| Compound | Case | Method | Remark | Arrhenius activation energy of the reaction from the adsorbed state at 250 °C [eV] | log10 of the surface reaction rate constant relative to the adsorbed state, k in s⁻¹, T = 250 °C | Common logarithm of the rate coefficient for the reverse process (per second) at 250 °C | Activation energy from the local Arrhenius slope for gaseous product desorption at 250 °C [eV] | Common logarithm of k_des in s⁻¹ for the volatile product at 250 °C | Base-10 logarithm of the reactive sticking coefficient, 250 °C |
|---|---|---|---|---|---|---|---|---|---|
| methylated amorphous SiO2 (a model of SiOCH), with 2.8 Si-CH3 and 1.4 OH per nm² | reaction C3H9Si* + H2 → C3H10Si + H* at a full inhibitor layer of (dimethylamino)trimethylsilane (bound by SiMe3(NMe2) + H* → SiC3H9* + C2H7N; 0.7 per nm²), 1.45 nm² cell, gas at 10 Pa | transition-state theory on ωB97M-V//r2SCAN+rVV10 | r2SCAN+rVV10 missed its lab check on layers' densities and losses; one patch of a glass that a learned potential made; the slab may have a lower form | 2.69 | -17.0 | -4.4 | 0.39 | 11.9 | -28.8 |